| compound | symmetry | system | method | remark | mean distance from H to 3 Ti neighbours (for the defect's H, 72-site cell, one k-point) [Å] |
|---|---|---|---|---|---|
| anatase TiO$_2$ | I4$_1$/amd | vacancy–H defect pair ($\mathrm{V_{O}}$–$\mathrm{H_{i}}$), orthorhombic C_2v center, charge q = +1 | HSE06 at r2SCAN's lattice | the H fills the vacancy | 2.056 |